Computed values

formula & symmetry & method & remark & result \\
\hline
orthorhombic Sc3NiCu2 & Cmmm, no. 65 & r2SCAN meta-GGA & - & Sc 3d electron count per atom (filled states) 2.0; mean energy of the filled scandium 3d states measured from the Fermi level -1.98 eV; Ni 3d electron count per atom (filled states) 8.9; mean energy of the filled nickel 3d states measured from the Fermi level -2.04 eV; Cu 3d electron count per atom (filled states) 9.7; mean energy of the filled copper 3d states measured from the Fermi level -3.39 eV \\
tetragonal Ba2MgO2Cl2 & I4/mmm, no. 139 & r²SCAN shifted to the HSE06 gap & - & energy at which direct absorption first reaches 1 per micrometre 6.01 eV; calculated onset energy in excess of the band gap Eg 1.23 eV; energy at which direct absorption first reaches 10 per micrometre 6.50 eV; direct-transition absorption coefficient α(589 nm) 0.00 per μm; ideal solar cell efficiency η (thickness L = 0.5 μm, direct absorption) 0.0 % \\
rhombohedral Ag8ZnGa6 & R-3, no. 148 & r2SCAN meta-GGA & - & lightness (L*) 88; CIE 1976 a* coordinate 1; color parameter b* 2; CIELAB chroma C* 2 \\
tetragonal Y5Sc4Ir4 & I4/m, no. 87 & r2SCAN meta-GGA & metallic, and in good metals electrons carry most of the heat & B/G 5.19; longitudinal elastic wave velocity (vl) 3.75 km/s; speed of sound (transverse waves) 1.47 km/s; average speed of sound 1.67 km/s; Debye temperature θD 175 K; theoretical minimum κL 0.46 W/(m K) \\